Calculated properties

Q: What does r2SCAN meta-GGA give for the (001) surface of monoclinic La3Co2Al3 in #12 (outermost layer a half-occupied layer of Al, subsurface La)?
A: The surface energy is 0.96 J/m².

Q: What does HSE06 hybrid DFT give for Cd on Ga's site next to Sn on Ga's site in wurtzite GaN in P63mc?
A: The transition level above valence band (+1/0) is 0.10 eV and the transition level below conduction band (+1/0) is 3.10 eV.